Calculated properties

Al(CH3CH(CH2)CH3)3 adsorbed on Al/Ru-terminated RuAl(110)
functional: rev-vdW-DF2
d(Al_ads–Ru_surf), shortest: 2.56 angstrom
minimum Al-Al bond length between adsorbate and surface: 2.68 angstrom
d(C_ads–Ru_surf), shortest: 2.29 angstrom
d(H_ads–Ru_surf), shortest: 1.97 angstrom
r_max(Al–C), adsorbate-internal bonds: 2.27 angstrom
r(Al–H) within the adsorbate: 1.98 angstrom